Calculated properties

HSE12s run on ordered Ba₀.₂₅Ca₀.₇₅O (Cmmm), pressurized to 3 GPa finished: calculated smallest direct gap = 4.553 eV
GGA-PBEsol run on HfC₁₂ (Fm3̄m), at the lattice parameters of HfB₁₂ finished: reflectance at 589 nm = 67.25 %, refractive index at 589 nm = 2.823, extinction coefficient at 589 nm = 4.457, refractive index at 193 nm = 1.674, extinction coefficient at 193 nm = 2.099